First-principles data

With r²SCAN, we obtain for an isolated 0.66 nm thick (112) slab of NbP (space group I4$_{1}$md, tetragonal) (asymmetric slab of 6 atomic layers, ordered Cl adlayer (3.4 atoms/nm²) on the Nb-terminated top surface) (remark: this method missed its lab check on elements' work functions; magnetic here, unlike the bulk, perhaps spuriously) an electron work function W, mean of the top and bottom sides of 4.65 eV.